| compound | space group | system | theory | remark | r2SCAN CH₄(g) dissociative chemisorption barrier [eV] | ΔE‡_diss(CH₄*, r²SCAN) [eV] | r²SCAN transition state energy for dissociative chemisorption of CH₄ [eV] |
|---|---|---|---|---|---|---|---|
| Nd2O3 | R-3c | (01-12) surface | r2SCAN meta-GGA | on (01−12), C next to Nd, H to Nd and O | 0.72 | 0.93 | 0.72 |
| Na17BaMg18RhBi17 | Cm | (001) surface | r2SCAN meta-GGA | on the Na8Ba side of (001), next to Rh | 0.60 | 0.72 | 0.60 |